When the (100) surface of CrRh3 (I4/mmm) (3.7 Å film) is calculated with TASK (remark: doubtful), the DOS within ~0.2 eV of EF is 0.906 states/eV per atom, the spin polarization near the Fermi level is 64.63 % and the largest single-site spin moment (m_max) is 3.308 Bohr magnetons.
We ran HSE06 on a neutral N vacancy (site 3 of 4) in Ga3N2As (P3m1) (36-atom cell) and found that its DOS within ~0.4 eV of EF is 0.112 states/eV per atom.
When V4TiTaHf2Ge4 (Amm2) is calculated with r²SCAN, the density is 9.498 g/cm3, the avg. NN distance rNN is 2.610 angstrom, the lattice parameter a is 5.162 angstrom, the unit cell dimension b is 5.161 angstrom, the cell length c is 14.17 angstrom and the Ti–neighbour distance averaged over the 5 closest atoms is 2.674 angstrom.
When Ir3Ti4 (P63/m) is calculated with PBEsol, the C33 is 354.2 GPa, the C44 is 64.01 GPa, the polycrystalline Poisson's ratio ν (Hill average) is 0.338, the isotropic aggregate VP is 4.944 km/s, the shear sound speed (polycrystalline) is 2.444 km/s and the elastic Debye temperature θD is 329.9 K.
When GaMn2Cr (P4/mmm) is calculated with r²SCAN (remark: doubtful), the lattice parameter a is 3.131 angstrom, the cell length c is 5.926 angstrom, the density is 6.619 g/cm3, the avg. NN distance rNN is 2.656 angstrom and the shortest nearest-neighbor distance is 2.648 angstrom.
We ran HSE12 on Ni substituting for Cu (site 1 of 2) in Cu3Si (Pmmn) (1 in 24) and found that its DOS within ~0.4 eV of EF is 0.208 states/eV per atom.
We ran PBEsol+DMFT on CoHf2N2 (Fmmm) and found that its long-time d-shell moment in the paramagnet (maximum over sites) is 0.463 Bohr magnetons, its largest instantaneous d-shell moment m_inst is 1.433 Bohr magnetons and its m*/m_band is 1.887.
When a Cu dopant on a Rh site in RhMn3Nb2 (P63/mmc) (sublattice concentration 1/6) is calculated with PBEsol, the DOS within ~0.4 eV of EF is 1.074 states/eV per atom.
When a neutral Cu-on-In antisite defect in InCu4Gd (F-43m) (24-atom supercell) is calculated with HSE06 (remark: doubtful: the k-mesh, or the interpolation on it, may be too coarse), the total spin magnetic moment of the cell is 28.5 Bohr magnetons.
We ran PBEsol on Au6Pd3Mn2 (001) (C2/m) (9.8-Å-thick slab) and found that its specific surface energy is 1.66 J m⁻².
When a Si dopant on a Ga site (site 6 of 8) in ordered GaP0.75As0.25 (R3m) (sublattice concentration 1/24) is calculated with r²SCAN, the ΔE_sub is 1.75 eV.
When Cu4Pd5 (110) (I4/mmm) (5.7-Å-thick slab) is calculated with r²SCAN, the avg. NN distance rNN is 2.604 angstrom, the vertical distance between the film's topmost and bottommost nuclei is 3.783 angstrom and the shortest nearest-neighbor distance is 2.565 angstrom.
We ran HSE06 on a neutral Ba vacancy in Pd6Ba2SiAs (R-3m) (30-atom cell, μi = μi(pure element)) (remark: doubtful: it includes the strain energy of another functional's geometry) and found that its defect formation enthalpy ΔHf is 3.37 eV.
When a (100)-oriented film of Zn2LaMg2 (thickness: approx. 9 Å, indexing: ordered cell, substitution: Ce for outermost La) is calculated with PBEsol, the magnetic moment per atom is 0.14 Bohr magnetons per atom.
When GaBa5 (110) (P4/mmm) (11.7-Å-thick slab) is calculated with HSE06, the DOS within ~0.2 eV of EF is 1.238 states/eV per atom.
When RhRu3Zr4 (Amm2) is calculated with PET-OMAD-S (machine-learned potential), the highest Γ-point phonon frequency of the simulation cell is 242.5 cm⁻¹.